Relaxed structures from a DFT study of Zn on Hf's site near the interface of amorphous HfO2 on amorphous InGaZn4O7

They can include metastable forms and reference structures, such as a clean host or a free molecule. Learned potentials proposed many of the starting structures, and made any amorphous part.

A periodic cell (Ga11Hf39In11O157Zn45), relaxed in HSE06:
263
Lattice="11 0 0 0 11 0 0 0 26.5684" pbc="T T T"
O 4.928 8.755 0.259
O 3.02 6.687 0.57
O 0.012 7.248 0.608
In 1.481 2.616 0.794
O 9.45 9.543 0.914
Zn 10.911 10.889 0.922
Zn 7.283 6.948 1.136
O 6.076 8.593 1.132
O 1.79 10.031 1.057
Zn 5.991 1.828 1.28
O 1.426 4.582 1.38
O 6.058 5.463 1.356
Zn 3.433 0.196 1.457
Zn 2.669 8.422 1.518
In 7.529 10.411 1.552
O 5.287 0.137 2.022
O 10.865 1.623 1.978
Zn 4.343 6.07 1.983
O 7.822 1.373 2.239
Zn 10.052 7.989 2.195
O 2.639 1.807 2.336
Ga 9.275 2.306 2.747
O 5.464 3.077 2.682
O 8.867 4.075 2.687
Zn 6.887 4.305 2.72
O 8.375 7.175 2.738
O 3.924 7.771 2.894
Zn 5.224 9.147 3.065
Zn 1.407 5.136 3.184
Zn 1.011 1.728 3.635
In 3.691 3.185 3.637
O 3.413 5.35 3.592
O 7.016 9.829 3.556
O 0.059 6.439 3.687
O 10.222 9.117 3.927
Zn 5.602 0.539 4.008
In 9.002 5.662 4.114
O 4.062 10.357 4.225
O 1.662 3.461 4.331
O 9.929 1.82 4.483
Zn 8.186 8.688 4.519
O 7.059 4.853 4.629
Ga 3.462 6.939 4.68
O 2.077 8.306 4.653
Zn 10.092 10.905 4.71
Ga 0.313 7.881 4.808
O 1.256 0.264 5.077
O 4.88 2.113 5.064
Ga 2.678 9.958 5.237
Zn 6.282 3.357 5.495
O 5.009 7.391 5.593
O 8.259 7.148 5.668
Zn 1.018 4.607 5.848
O 10.016 4.908 5.854
Zn 6.467 6.146 6.044
Zn 9.531 3.011 6.065
O 8.863 10.349 6.102
O 2.375 6.025 6.211
O 5.986 10.837 6.336
Ga 1.163 1.301 6.635
O 0.038 7.875 6.617
Zn 5.333 9 6.647
Zn 4.643 1.2 6.74
O 7.729 2.389 6.711
Ga 7.629 0.466 6.905
O 0.465 2.957 6.902
O 5.354 4.548 6.906
O 3.212 9.392 6.959
In 9.439 6.503 7.326
O 2.823 1.048 7.39
Zn 10.145 9.533 7.385
Zn 3.671 5.26 7.506
Zn 1.96 7.666 7.568
O 0.071 0.272 7.706
O 7.654 5.468 8.014
O 6.301 8.3 8.293
In 6.574 3.626 8.407
O 5.208 2.008 8.473
Ga 2.628 10.424 8.509
O 7.674 0.235 8.727
Zn 0.63 3.858 8.703
O 10.689 5.554 8.736
O 3.438 6.868 8.83
O 9.336 8.361 8.76
O 2.599 4.127 8.901
O 1.394 9.081 8.887
Zn 3.312 2.33 9.199
Ga 0.236 0.898 9.44
Zn 4.616 8.33 9.391
Zn 5.732 0.524 9.583
In 6.742 6.44 9.585
O 4.178 10.228 9.61
O 2.036 0.771 9.833
O 10.688 2.572 9.813
In 7.654 9.33 9.785
O 5.344 4.898 10.034
In 10.857 8.916 10.298
Zn 8.255 1.327 10.429
O 7.354 3.098 10.394
O 10.095 10.876 10.397
In 3.303 5.505 10.454
Ga 10.27 5.898 10.463
O 6.073 7.996 10.805
O 8.422 6.1 10.877
O 4.061 2.091 11.042
O 0.475 7.125 11.104
O 6.885 10.986 11.081
Zn 5.561 3.346 11.359
O 8.904 8.879 11.488
In 3.349 10.985 11.543
Zn 8.422 4.239 11.618
O 10.424 4.536 11.712
Zn 10.767 2.607 11.774
O 3.707 6.973 11.991
O 1.612 9.841 11.962
O 2.319 4.621 12.097
Zn 2.044 7.983 12.146
O 9.076 1.594 12.307
Zn 9.415 10.616 12.262
Zn 2.748 2.675 12.408
Zn 8.311 7.374 12.529
Ga 5.181 7.963 12.508
O 4.737 9.745 12.593
Zn 6.389 10.803 12.948
O 1.028 1.843 12.992
Zn 0.557 5.468 13.059
O 5.147 4.021 13.173
O 6.538 7.056 13.396
O 3.758 0.95 13.466
O 8.183 4.103 13.55
Zn 3.471 5.081 13.67
Zn 1.06 10.872 13.703
O 6.555 1.63 13.802
O 1.418 7.135 13.769
Ga 8.285 2.276 13.884
O 9.569 6.665 13.857
O 10.214 9.979 13.9
Zn 6.494 5.109 13.951
Zn 10.757 8.12 14.339
O 7.195 9.617 14.3
O 2.96 3.198 14.41
O 10.947 4.278 14.631
Zn 4.09 10.273 14.61
Hf 4.822 2.252 14.693
O 4.53 8.226 14.751
O 2.199 9.749 14.909
Hf 1.137 2.696 15.003
O 9.342 1.556 15.205
Hf 9.279 5.255 15.313
Hf 2.597 7.732 15.408
Hf 8.775 10.325 15.412
O 3.109 5.769 15.474
Hf 6.532 7.876 15.511
O 0.989 0.868 15.632
O 7.27 5.912 15.584
O 4.784 0.713 16.035
O 5.111 3.791 16.065
O 8.5 8.351 16.112
O 8.198 3.772 16.232
O 0.663 7.958 16.153
O 7.554 0.492 16.541
O 10.271 9.996 16.683
O 1.856 3.313 16.821
Hf 1.33 10.273 16.881
O 5.421 6.595 17.016
O 5.913 9.13 17.017
O 9.809 6.021 17.08
Hf 8.753 2.085 17.243
Hf 3.394 4.651 17.162
O 2.923 8.772 17.184
Hf 6.616 4.75 17.363
Hf 10.144 8.005 17.487
Hf 5.867 0.102 17.666
O 1.962 0.679 18.121
O 10.278 3.517 18.069
Hf 4.51 7.964 18.165
O 10.184 1.043 18.311
O 7.278 2.922 18.343
O 3.003 6.256 18.366
Hf 0.932 2.296 18.526
O 4.918 4.312 18.517
O 0.422 9.32 18.677
O 7.73 5.883 18.756
O 8.789 8.692 18.917
O 7.538 0.349 18.989
O 4.728 9.921 18.962
O 5.116 1.529 19.205
O 2.346 3.832 19.203
Hf 9.627 5.127 19.171
O 0.231 6.713 19.22
Hf 9.368 10.63 19.602
O 5.629 7.419 19.815
Hf 4.208 3.269 20.101
Hf 1.848 5.697 20.088
Hf 7.689 7.625 20.207
Hf 7.237 2.041 20.307
O 8.679 3.674 20.397
Hf 1.131 8.879 20.45
O 0.645 2.021 20.53
Hf 4.401 0.019 20.566
O 2.72 7.57 20.707
O 2.443 10.363 20.729
O 10.971 4.689 20.771
O 9 1.169 20.853
O 9.02 6.405 20.942
O 5.917 3.442 21.127
O 10.897 10.4 21.075
O 3.379 1.718 21.187
O 3.529 4.95 21.263
O 8.423 9.552 21.298
O 6.225 0.527 21.375
Hf 10.028 2.779 21.576
Hf 4.753 7.404 21.681
O 4.813 9.448 21.823
Hf 1.622 0.837 21.931
O 0.019 7.969 22.057
O 6.809 7.958 22.07
O 1.403 5.92 22.396
Hf 10.233 5.937 22.472
Hf 6.733 10.008 22.584
O 7.883 2.578 22.699
O 5.806 5.929 22.678
O 1.688 3.091 22.886
Hf 10.017 9.904 22.922
O 10.847 1.17 23.018
Hf 6.53 4.087 22.992
O 1.39 9.762 23.115
O 10.313 3.977 23.222
Hf 2.856 4.585 23.18
O 3.641 7.387 23.364
O 8.331 5.534 23.498
Hf 1.619 7.723 23.482
O 4.597 3.571 23.645
O 8.326 10.886 23.588
O 2.548 0.864 23.812
O 8.935 8.288 23.808
O 5.705 0.855 24.078
Hf 7.153 7.149 24.082
O 6.05 8.9 24.319
Hf 0.429 2.57 24.524
Hf 7.717 1.498 24.634
O 0.07 6.85 24.579
Hf 4.095 1.915 24.841
O 2.547 5.805 24.838
Zn 9.074 4.194 24.914
O 7.121 3.592 24.978
O 10.758 9.802 24.959
Hf 1.833 10.501 25.142
O 9.471 2.189 25.177
O 5.664 6.186 25.281
O 2.391 8.555 25.257
O 2.332 3.045 25.443
Hf 4.046 7.294 25.438
Zn 5.541 10.35 25.593
O 10.945 4.26 25.742
Hf 9.838 8.188 25.724
O 3.668 0.186 25.989
O 0.776 1.048 26.04
O 8.13 7.163 25.975
Zn 5.84 4.431 26.245
O 7.101 0.366 26.294
Hf 1.122 5.774 26.341
O 4.988 2.704 26.434

A periodic cell (Ga11Hf39In11O157Zn45, charge -2), relaxed in HSE06:
263
Lattice="11 0 0 0 11 0 0 0 26.5684" pbc="T T T"
O 7.806 8.61 0.173
O 4.746 8.765 0.301
O 3.056 6.706 0.523
O 10.955 7.223 0.577
In 1.659 2.68 0.738
Zn 7.587 6.82 0.965
O 9.928 9.679 1.041
Zn 0.293 10.98 1.105
Zn 5.979 1.732 1.239
O 6.186 5.541 1.328
Zn 2.888 8.519 1.301
In 7.993 10.431 1.329
O 1.564 4.637 1.374
O 1.927 10.078 1.621
Zn 4.419 6.12 1.849
O 5.285 0.095 2.033
O 0.02 1.775 1.972
Zn 5.527 9.12 2.128
Zn 10.251 8.048 2.216
Zn 3.369 0.139 2.312
O 7.965 1.286 2.263
O 2.691 1.973 2.41
O 5.508 3.136 2.518
Ga 9.37 2.311 2.7
O 8.918 4.065 2.652
Zn 6.946 4.32 2.679
O 8.57 7.098 2.7
O 4.24 7.882 2.806
Zn 1.574 5.173 3.191
O 7.105 9.655 3.234
O 3.557 5.468 3.583
Zn 1.056 1.895 3.693
In 3.841 3.255 3.665
O 0.185 6.399 3.747
Zn 5.791 0.123 4.039
O 10.303 9.071 3.989
In 9.117 5.607 4.094
Zn 8.216 8.477 4.231
O 3.891 10.692 4.219
O 1.8 3.558 4.42
O 10.015 1.847 4.459
Ga 3.757 7.149 4.453
O 7.13 4.851 4.604
O 2.224 8.28 4.667
Zn 10.155 10.895 4.68
Ga 0.441 7.848 4.839
O 5.011 2.154 5.02
O 1.228 0.263 5.111
Ga 2.677 9.982 5.27
Zn 6.384 3.36 5.486
O 8.299 7.146 5.637
O 5.087 7.396 5.669
Zn 1.03 4.615 5.91
O 10.027 4.885 5.878
Zn 6.544 6.129 6.037
Zn 9.574 2.981 6.064
O 8.944 10.476 6.121
O 6.055 10.827 6.182
O 2.254 5.98 6.472
Zn 4.651 1.211 6.629
O 0.063 7.897 6.629
Ga 1.185 1.282 6.665
O 7.774 2.41 6.742
Zn 5.389 9.006 6.702
Ga 7.653 0.497 6.897
O 0.452 2.915 6.939
O 5.4 4.557 6.913
O 3.301 9.447 6.959
In 9.467 6.508 7.306
Zn 10.132 9.536 7.345
O 2.865 1.075 7.404
Zn 3.706 5.247 7.494
Zn 1.948 7.55 7.654
O 0.199 0.184 7.774
O 7.675 5.492 8.022
O 6.332 8.337 8.339
O 5.25 1.974 8.416
In 6.594 3.619 8.405
Ga 2.652 10.407 8.503
O 7.658 0.222 8.715
Zn 0.669 3.863 8.714
O 10.69 5.545 8.747
O 9.369 8.376 8.762
O 2.63 4.088 8.944
O 3.533 6.84 8.904
O 1.506 8.998 8.942
Zn 3.361 2.298 9.17
Zn 4.631 8.337 9.445
Ga 0.27 0.892 9.475
Zn 5.742 0.524 9.586
In 6.737 6.436 9.595
O 4.203 10.229 9.623
O 10.712 2.564 9.822
In 7.678 9.325 9.798
O 2.067 0.738 9.854
O 5.385 4.861 10.057
In 10.896 8.915 10.286
Zn 8.273 1.306 10.432
O 7.378 3.072 10.388
O 10.107 10.87 10.412
In 3.341 5.461 10.477
Ga 10.264 5.892 10.468
O 6.072 7.967 10.846
O 8.419 6.095 10.887
O 4.093 2.065 11.031
O 0.465 7.116 11.114
O 6.901 10.973 11.087
Zn 5.585 3.312 11.374
O 8.915 8.864 11.495
In 3.347 10.959 11.544
Zn 8.412 4.234 11.62
O 10.412 4.528 11.718
Zn 10.755 2.603 11.784
O 1.607 9.803 11.962
O 2.303 4.587 12.089
O 3.709 6.911 12.071
Zn 2.04 7.942 12.16
O 9.072 1.577 12.322
Zn 9.418 10.596 12.281
Zn 2.748 2.648 12.393
Zn 8.304 7.37 12.542
Ga 5.17 7.941 12.561
O 4.737 9.73 12.596
O 1.02 1.812 12.975
Zn 6.39 10.785 12.956
Zn 0.526 5.455 13.081
O 5.131 4.005 13.173
O 6.546 7.042 13.423
O 3.731 0.931 13.457
O 8.154 4.085 13.541
Zn 3.452 5.081 13.654
Zn 1.052 10.841 13.708
O 6.533 1.62 13.8
O 1.395 7.113 13.784
Ga 8.266 2.261 13.895
O 9.554 6.644 13.872
O 10.202 9.952 13.92
Zn 6.472 5.096 13.962
O 7.191 9.61 14.314
O 2.93 3.177 14.398
Zn 10.742 8.096 14.378
O 10.908 4.244 14.627
Zn 4.074 10.258 14.618
Hf 4.793 2.244 14.694
O 4.524 8.21 14.741
O 2.185 9.714 14.903
Hf 1.111 2.665 14.993
O 9.321 1.53 15.213
Hf 9.247 5.235 15.329
Hf 2.585 7.713 15.43
Hf 8.767 10.299 15.444
O 3.082 5.749 15.461
O 0.984 0.832 15.612
O 7.239 5.895 15.6
Hf 6.513 7.863 15.554
O 4.759 0.696 16.028
O 5.055 3.77 16.052
O 8.479 8.339 16.14
O 8.149 3.74 16.205
O 0.655 7.915 16.178
O 7.535 0.462 16.563
O 10.281 9.958 16.701
O 1.795 3.3 16.804
Hf 1.325 10.257 16.905
O 5.38 6.604 17.021
O 5.885 9.121 17.047
O 9.772 6.012 17.073
Hf 3.329 4.645 17.165
O 2.922 8.784 17.175
Hf 8.709 2.079 17.251
Hf 6.572 4.731 17.37
Hf 10.151 7.979 17.543
Hf 5.829 0.095 17.687
O 1.906 0.699 18.119
O 10.208 3.506 18.063
Hf 4.47 7.945 18.21
O 10.129 1.019 18.309
O 7.227 2.9 18.335
O 2.962 6.262 18.344
Hf 0.859 2.309 18.533
O 4.854 4.306 18.497
O 7.666 5.823 18.707
O 0.465 9.274 18.706
O 8.777 8.713 18.937
O 7.471 0.34 19.018
O 4.67 9.933 18.972
O 5.073 1.535 19.204
O 2.268 3.856 19.176
Hf 9.537 5.133 19.185
O 0.161 6.664 19.188
Hf 9.303 10.649 19.638
O 5.601 7.454 19.855
Hf 4.139 3.299 20.107
Hf 1.773 5.699 20.121
Hf 7.174 2.041 20.329
Hf 7.641 7.747 20.308
O 8.619 3.682 20.407
O 0.533 2.057 20.519
Hf 1.103 8.916 20.527
Hf 4.343 0.058 20.565
O 2.684 7.58 20.64
O 2.38 10.415 20.703
O 10.877 4.702 20.821
O 8.948 1.198 20.862
O 8.986 6.475 20.868
O 3.283 1.759 21.131
O 5.875 3.493 21.072
O 10.811 10.417 21.096
O 3.419 4.902 21.273
O 8.309 9.563 21.315
O 6.161 0.55 21.403
Hf 9.945 2.82 21.641
Hf 4.661 7.457 21.729
O 4.749 9.506 21.826
Hf 1.521 0.878 21.904
O 10.907 7.986 22.097
O 6.712 7.972 22.151
O 1.357 5.948 22.361
Hf 10.14 5.952 22.479
O 7.803 2.574 22.664
Hf 6.581 10.061 22.723
O 5.56 5.949 22.756
O 1.479 3.114 22.853
Hf 6.476 4.138 22.94
O 1.357 9.763 23.043
Hf 9.926 9.897 22.972
O 10.761 1.164 23.06
Hf 2.765 4.523 23.226
O 8.103 5.563 23.169
O 10.148 4.04 23.323
O 3.509 7.632 23.349
O 4.525 3.497 23.551
Hf 1.48 7.701 23.561
O 8.267 10.92 23.62
O 2.555 0.896 23.665
O 8.74 8.317 23.901
O 5.716 0.731 24.051
Hf 7.087 7.072 24.122
O 5.816 8.804 24.382
O 10.929 6.769 24.535
Hf 7.685 1.592 24.62
Hf 0.322 2.614 24.574
Hf 4.107 1.833 24.8
O 2.48 5.886 24.75
O 7.063 3.65 24.903
O 10.702 9.682 24.892
Hf 1.82 10.538 24.984
Zn 9.023 4.482 25.13
O 9.4 2.267 25.261
O 2.355 3.066 25.318
O 5.589 6.214 25.342
O 2.205 8.568 25.347
Hf 4.101 7.525 25.378
O 8.425 6.328 25.729
O 3.593 0.12 25.825
O 0.022 4.239 25.826
Hf 9.642 8.189 25.82
Zn 5.503 10.293 25.802
O 0.841 1.042 26.008
Zn 5.801 4.444 26.244
O 7.036 0.509 26.33
Hf 1.151 5.834 26.34
O 4.975 2.692 26.368

A periodic cell (Ga11Hf39In11O157Zn45, charge -2), relaxed in HSE06:
263
Lattice="11 0 0 0 11 0 0 0 26.5684" pbc="T T T"
O 4.401 8.652 0.312
O 10.988 7.162 0.543
O 2.981 6.525 0.649
O 9.727 9.545 0.819
In 1.512 2.519 0.868
O 6.873 8.91 0.937
Zn 0.19 10.805 1.049
Zn 7.406 7.069 1.086
Zn 5.905 1.771 1.305
O 6.184 5.566 1.327
O 1.326 4.493 1.469
Zn 2.83 8.397 1.459
In 7.931 10.543 1.481
O 1.83 9.978 1.666
Zn 4.427 6.069 1.949
O 5.223 0.085 2.003
O 10.91 1.599 2.031
O 7.875 1.439 2.24
Zn 10.175 7.981 2.153
Zn 3.313 0.044 2.321
Zn 5.578 9.098 2.372
O 2.628 1.881 2.505
O 5.427 3.209 2.558
O 8.912 4.107 2.684
Zn 6.928 4.344 2.682
Ga 9.337 2.351 2.751
O 8.496 7.184 2.775
O 4.256 7.83 2.921
Zn 1.509 5.15 3.231
O 3.481 5.43 3.633
O 7.119 9.921 3.572
In 3.773 3.215 3.715
O 0.135 6.434 3.721
Zn 1.005 1.828 3.753
O 10.277 9.122 3.919
Zn 5.73 0.233 4.127
In 9.074 5.658 4.124
O 3.864 10.664 4.23
Zn 8.195 8.582 4.347
O 9.956 1.862 4.499
O 1.75 3.515 4.468
O 7.104 4.863 4.622
Ga 3.677 7.083 4.564
O 2.181 8.291 4.659
Zn 10.094 10.906 4.701
Ga 0.389 7.897 4.798
O 5.029 2.092 5.022
O 1.185 0.257 5.149
Ga 2.643 9.98 5.285
Zn 6.367 3.356 5.485
O 8.28 7.165 5.672
O 5.033 7.358 5.762
Zn 1.024 4.638 5.936
O 10.022 4.916 5.893
Zn 9.547 3.017 6.098
Zn 6.531 6.126 6.078
O 8.933 10.463 6.169
O 5.999 10.824 6.346
O 2.298 6.021 6.397
O 0.052 7.92 6.603
Zn 4.643 1.234 6.691
Ga 1.163 1.302 6.689
Zn 5.374 8.994 6.73
O 7.752 2.411 6.76
Ga 7.639 0.492 6.933
O 5.369 4.519 6.907
O 0.43 2.936 6.961
O 3.233 9.421 6.976
In 9.458 6.536 7.328
O 2.846 1.081 7.417
Zn 10.152 9.546 7.383
Zn 3.703 5.275 7.498
Zn 1.976 7.617 7.598
O 0.19 0.202 7.799
O 7.642 5.506 8.018
In 6.577 3.631 8.415
O 6.333 8.334 8.372
O 5.23 1.995 8.46
Ga 2.622 10.418 8.519
Zn 0.644 3.871 8.736
O 7.677 0.241 8.753
O 10.672 5.555 8.759
O 9.372 8.37 8.779
O 2.607 4.109 8.931
O 3.514 6.859 8.897
O 1.477 9.007 8.95
Zn 3.34 2.321 9.192
Ga 0.255 0.901 9.501
Zn 4.622 8.345 9.469
Zn 5.732 0.516 9.584
In 6.723 6.445 9.614
O 4.184 10.236 9.623
O 10.686 2.571 9.834
In 7.678 9.328 9.813
O 2.054 0.755 9.871
O 5.356 4.877 10.05
In 10.898 8.912 10.316
Zn 8.241 1.331 10.441
O 7.359 3.101 10.4
O 10.108 10.859 10.425
In 3.313 5.481 10.47
Ga 10.249 5.904 10.481
O 8.405 6.106 10.897
O 6.048 7.969 10.871
O 4.073 2.085 11.046
O 0.458 7.112 11.147
O 6.88 10.976 11.092
Zn 5.566 3.334 11.374
O 8.901 8.86 11.507
In 3.336 10.973 11.55
Zn 8.395 4.251 11.64
O 10.393 4.539 11.728
Zn 10.736 2.619 11.793
O 1.603 9.803 11.965
O 2.278 4.604 12.078
O 3.699 6.901 12.093
Zn 2.042 7.949 12.193
O 9.052 1.589 12.313
Zn 9.394 10.61 12.265
Zn 2.728 2.674 12.386
Zn 8.294 7.371 12.567
Ga 5.156 7.941 12.585
O 4.71 9.728 12.601
Zn 6.359 10.794 12.949
O 1.01 1.828 12.966
Zn 0.496 5.484 13.091
O 5.125 4.019 13.171
O 6.534 7.027 13.439
O 3.715 0.931 13.461
O 8.156 4.097 13.562
Zn 3.448 5.117 13.627
Zn 1.053 10.846 13.698
O 6.524 1.631 13.784
O 1.391 7.126 13.815
Ga 8.257 2.274 13.895
O 9.565 6.638 13.885
O 10.201 9.962 13.885
Zn 6.471 5.082 13.992
O 7.167 9.602 14.275
O 2.928 3.195 14.385
Zn 10.736 8.115 14.375
O 10.907 4.262 14.641
Zn 4.07 10.259 14.626
Hf 4.784 2.246 14.676
O 4.508 8.203 14.741
O 2.187 9.715 14.915
Hf 1.11 2.683 14.978
O 9.324 1.533 15.191
Hf 9.266 5.251 15.377
O 3.091 5.754 15.446
Hf 8.741 10.325 15.373
Hf 2.577 7.716 15.469
Hf 6.499 7.849 15.546
O 0.983 0.84 15.573
O 7.26 5.89 15.621
O 4.756 0.703 16.018
O 5.071 3.768 16.037
O 8.489 8.337 16.067
O 8.184 3.74 16.227
O 0.645 7.971 16.192
O 7.513 0.487 16.491
O 10.237 10.01 16.635
O 1.809 3.31 16.79
Hf 1.298 10.295 16.879
O 5.389 6.608 17.019
O 5.88 9.132 16.999
Hf 3.363 4.625 17.133
O 9.825 6.045 17.133
O 2.897 8.803 17.22
Hf 8.71 2.051 17.259
Hf 6.59 4.711 17.384
Hf 10.083 8.051 17.491
Hf 5.856 0.1 17.654
O 10.24 3.534 18.049
O 1.933 0.732 18.061
Hf 4.474 7.942 18.215
O 10.184 1.065 18.283
O 7.228 2.888 18.336
O 2.972 6.253 18.275
Hf 0.894 2.336 18.521
O 4.873 4.29 18.496
O 7.678 5.774 18.71
O 0.261 9.445 18.694
O 8.66 8.702 18.819
O 7.564 0.371 18.935
O 4.748 9.909 18.948
O 5.085 1.521 19.179
O 2.319 3.851 19.173
Hf 9.534 5.101 19.194
O 0.323 6.929 19.33
Hf 9.401 10.598 19.563
O 5.664 7.491 19.842
Hf 4.177 3.279 20.107
Hf 1.856 5.727 20.075
Hf 7.21 1.99 20.334
Hf 7.689 7.788 20.338
O 8.658 3.634 20.355
Hf 1.087 8.809 20.399
Hf 4.335 0.026 20.504
O 0.633 2.051 20.525
O 2.813 7.625 20.532
O 2.391 10.363 20.499
O 10.948 4.72 20.72
O 8.993 1.118 20.852
O 8.989 6.441 20.906
O 5.893 3.431 21.109
O 10.944 10.421 21.086
O 3.32 1.708 21.159
O 3.556 5.017 21.172
O 8.595 9.447 21.173
O 6.182 0.461 21.334
Hf 10 2.756 21.588
Hf 4.71 7.512 21.68
Hf 1.574 0.728 21.837
O 4.584 9.552 21.931
O 10.968 8.067 22.084
O 6.701 8.202 22.157
O 1.403 6.048 22.272
Hf 10.237 5.944 22.449
O 7.855 2.594 22.631
O 5.808 5.998 22.581
Hf 9.809 9.923 22.82
O 10.841 1.222 22.945
O 1.737 3.412 23.035
Hf 6.543 4.14 22.962
O 1.775 9.777 22.982
Hf 6.28 10.231 22.953
O 10.283 4 23.181
Hf 2.982 4.82 23.164
O 3.543 7.29 23.312
O 8.266 5.559 23.412
Hf 1.527 7.79 23.502
O 8.161 10.895 23.539
O 4.619 3.631 23.649
O 2.341 1.11 23.763
O 8.809 8.341 23.806
O 5.683 0.895 23.99
Hf 7.088 7.173 24.073
Hf 0.55 2.546 24.496
O 10.954 6.762 24.463
O 5.804 8.846 24.5
O 10.848 9.645 24.645
Hf 7.717 1.558 24.665
Hf 4.071 1.943 24.875
O 7.183 3.628 24.942
Zn 9.13 4.207 24.879
O 2.467 5.817 24.871
Hf 1.922 10.524 24.974
O 9.521 2.133 25.087
O 5.602 6.168 25.229
O 2.218 8.514 25.288
Hf 3.989 7.349 25.48
O 2.367 2.98 25.62
Hf 9.86 8.137 25.625
O 3.69 0.126 25.745
O 10.966 4.176 25.727
O 8.221 6.998 25.869
O 0.83 0.899 26.047
Zn 5.888 4.482 26.233
Zn 5.543 10.096 26.193
O 7.077 0.494 26.298
O 5.077 2.723 26.375
Hf 1.129 5.672 26.41
